formula & system & functional & remark & work function of the surface without the monolayer [eV] \\
\hline
adsorbate-free ZrN(100) & ordered monolayer of the amine C4H11N (R-NH2 → RNH2*, R = butyl), molecular coverage 3.18 nm⁻², 1 per periodic cell & optB88-vdW on rev-vdW-DF2 geometries & not checked against measurements; noisy by about 0.05 eV & 2.70 \\
bare Al(111) & ordered monolayer of the thiol C18H38S (R-SH → RS* + ½ H2, R = octadecyl), 4.84 molecules per nm², 1 per cell & r²SCAN+rVV10 on rev-vdW-DF2 geometries & not checked against measurements & 4.21 \\
adsorbate-free RuO2(110) & ordered monolayer of the thiol C8H18S (R-SH → RS* + H*, R = octyl, H* on a surface anion), molecular coverage 5.1 nm⁻², 2 per periodic cell & BEEF-vdW on rev-vdW-DF2 geometries & not checked against measurements; r2SCAN+rVV10's magnetism here may be an artefact & 5.78 \\
clean tantalum (110) surface & ordered monolayer of the thiol C11H22S (R-SH → RS* + ½ H2, R = undec-10-enyl), molecular coverage 3.72 nm⁻², 2 per periodic cell & optB88-vdW on rev-vdW-DF2 geometries & not checked against measurements; noisy by about 0.05 eV & 4.98 \\
adsorbate-free NiAl(110) & ordered monolayer of the amine C4H11N (R-NH2 → RNH2*, R = butyl), molecular coverage 3.46 nm⁻², 2 per periodic cell & optB88-vdW on rev-vdW-DF2 geometries & not checked against measurements; noisy by about 0.05 eV & 4.89 \\
adsorbate-free RuAl(110) & ordered monolayer of the phosphonic acid C6H6F9O3P (R-PO(OH)2 → RPO3H* + ½ H2, R = 1H,1H,2H,2H-perfluorohexyl), molecular coverage 3.19 nm⁻², 2 per periodic cell & optB88-vdW on rev-vdW-DF2 geometries & not checked against measurements; r2SCAN+rVV10's magnetism here may be an artefact; noisy by about 0.05 eV & 4.92 \\
clean platinum (111) surface & ordered monolayer of the phosphonic acid C12H27O3P (R-PO(OH)2 → RPO3* + H2, R = dodecyl), molecular coverage 3.75 nm⁻², 1 per periodic cell & optB88-vdW on rev-vdW-DF2 geometries & not checked against measurements; noisy by about 0.05 eV & 6.00 \\
clean iridium (111) surface & ordered monolayer of the carboxylic acid C12H25NO2 (R-COOH → RCOO* + ½ H2, R = 11-aminoundecyl), molecular coverage 4.49 nm⁻², 2 per periodic cell & BEEF-vdW on rev-vdW-DF2 geometries & not checked against measurements & 5.72 \\
clean silver (111) surface & ordered monolayer of the alkyne C14H26 (R-C≡CH → RCC* + ½ H2, R = dodecyl), molecular coverage 3.97 nm⁻², 2 per periodic cell & optB88-vdW on rev-vdW-DF2 geometries & not checked against measurements; noisy by about 0.05 eV & 4.81 \\
clean gold (111) surface & ordered monolayer of the carboxylic acid C13H10O2 (R-COOH → RCOO* + ½ H2, R = biphenyl-4-yl), molecular coverage 3.92 nm⁻², 2 per periodic cell & optB88-vdW on rev-vdW-DF2 geometries & not checked against measurements; noisy by about 0.05 eV; without the herringbone reconstruction & 5.51 \\
bare CoSi2(111), ending in a Si-Co-Si trilayer & ordered monolayer of the phosphonic acid C8H19O3P (R-PO(OH)2 → RPO3H* + ½ H2, R = octyl), molecular coverage 4.1 nm⁻², 2 per periodic cell & BEEF-vdW on rev-vdW-DF2 geometries & not checked against measurements & 5.37 \\
clean niobium (110) surface & ordered monolayer of the carboxylic acid C19H38O2 (R-COOH → RCOO* + ½ H2, R = octadecyl), molecular coverage 4.34 nm⁻², 1 per periodic cell & rev-vdW-DF2 & not checked against measurements & 4.68 \\
bare Rh(111) & ordered monolayer of the phosphonic acid C7H9O3P (R-PO(OH)2 → RPO3H* + ½ H2, R = benzyl), 3.22 molecules per nm², 1 per cell & optB88-vdW on rev-vdW-DF2 geometries & not checked against measurements; noisy by about 0.05 eV & 5.46 \\
clean copper (100) surface & ordered monolayer of the alkyne C12H5F17 (R-C≡CH → RCC* + ½ H2, R = 1H,1H,2H,2H-perfluorodecyl), molecular coverage 2.63 nm⁻², 1 per periodic cell & optB88-vdW on rev-vdW-DF2 geometries & not checked against measurements; noisy by about 0.05 eV & 4.83 \\
bare tetragonal W2N(001), of the β-Mo2N type & ordered monolayer of the amine C12H27N (R-NH2 → RNH2*, R = dodecyl), molecular coverage 5.46 nm⁻², 1 per periodic cell & optB88-vdW on rev-vdW-DF2 geometries & not checked against measurements; noisy by about 0.05 eV & 4.24 \\
clean nickel (111) surface & ordered monolayer of the phosphonic acid C10H6F17O3P (R-PO(OH)2 → RPO3H* + ½ H2, R = 1H,1H,2H,2H-perfluorodecyl), molecular coverage 2.75 nm⁻², 1 per periodic cell & optB88-vdW on rev-vdW-DF2 geometries & not checked against measurements; noisy by about 0.05 eV & 5.38 \\
clean titanium (0001) surface & ordered monolayer of the amine C8H19N (R-NH2 → RNH2*, R = octyl), molecular coverage 4.49 nm⁻², 1 per periodic cell & optB88-vdW on rev-vdW-DF2 geometries & not checked against measurements; r2SCAN+rVV10's magnetism here may be an artefact; noisy by about 0.05 eV & 4.58 \\
pristine (001) surface of β-Mo2N & ordered monolayer of the thiol C8H18S (R-SH → RS* + ½ H2, R = octyl), molecular coverage 5.54 nm⁻², 1 per periodic cell & r²SCAN+rVV10 on rev-vdW-DF2 geometries & not checked against measurements; r2SCAN+rVV10's magnetism here may be an artefact & 3.81 \\
clean rhenium (0001) surface & ordered monolayer of the thiol C8H18S (R-SH → RS* + ½ H2, R = octyl), molecular coverage 3.81 nm⁻², 1 per periodic cell & optB88-vdW on rev-vdW-DF2 geometries & not checked against measurements; noisy by about 0.05 eV & 5.26 \\
adsorbate-free TiN(100) & ordered monolayer of the carboxylic acid C12H24O3 (R-COOH → RCOO* + ½ H2, R = 11-hydroxyundecyl), molecular coverage 4.48 nm⁻², 2 per periodic cell & optB88-vdW on rev-vdW-DF2 geometries & not checked against measurements; noisy by about 0.05 eV & 3.19 \\
clean tungsten (110) surface & ordered monolayer of the thiol C6HF5S (R-SH → RS* + ½ H2, R = pentafluorophenyl), molecular coverage 3.54 nm⁻², 2 per periodic cell & optB88-vdW on rev-vdW-DF2 geometries & not checked against measurements; noisy by about 0.05 eV & 5.06 \\
bare θ-TaN(0001), ending in Ta & ordered monolayer of the carboxylic acid C13H26O2 (R-COOH → RCOO* + ½ H2, R = dodecyl), 5.38 molecules per nm², 2 per cell & rev-vdW-DF2 & not checked against measurements & 5.32 \\